The (11-20) surface plane of KNaHg2Br6 (R-3) (3.6 Å slab) was studied in DFT-r2SCAN, where its average distance from each atom to its closest neighbor equals 2.623 Å, its geometric slab thickness excluding atomic radii equals 2.629 Å and its minimum distance between any two atoms equals 2.465 Å.